We ran DFT-r2SCAN on Mg(BF4)F [C2/c] and found that its formation energy per atom is -3.4 eV/atom.
We ran DFT-r2SCAN on MnAl3 [P-3m1] and found that its formation energy per atom is -0.2 eV/atom. Measurements on MnAl3 (phase not stated) find a formation enthalpy of -15.3 kcal/mol (298 K).
We ran DFT-r2SCAN on Mo5Be2B4 [Cmmm] and found that its formation energy per atom is -0.4 eV/atom.
We ran DFT-r2SCAN on DyP [Fm-3m] and found that its formation energy per atom is -1.9 eV/atom.
When TiTaO4 [I41md] is calculated with DFT-r2SCAN, the formation energy per atom is -3.1 eV/atom.
When LiSnP [P63mc] is calculated with r²SCAN+rVV10, the formation energy per atom is -0.4 eV/atom.
When Ta2PtSe6 [P-31m] is calculated with r²SCAN+D4, the formation energy per atom is -0.6 eV/atom.
We ran DFT-PBEsol on ZnHf4N3 [P63/mmc] and found that its formation energy per atom is -1.5 eV/atom.
We ran DFT-r2SCAN on Hf5Co2Te2 [Cmcm] and found that its formation energy per atom is -0.5 eV/atom.
When Cs8In2O7 [P21/c] is calculated with DFT-r2SCAN, the formation energy per atom is -1.5 eV/atom.
We ran DFT-r2SCAN on Sr2AlO3Br [P21/c] and found that its formation energy per atom is -3.0 eV/atom.
When Sc2NiAl8 [P4/mmm] is calculated with MS2, the formation energy per atom is -0.5 eV/atom.